Computed values

Ti2MoTc3 (P4/mmm) by r2SCAN → hyperbolic bandwidth 0.00 eV, average interband dielectric loss factor ε″ over the 800–2500 nm band 35
Cs2TbHoS4 (P-3m1) by r2SCAN+rVV10 → energy separation between the two highest valence bands 0.00 eV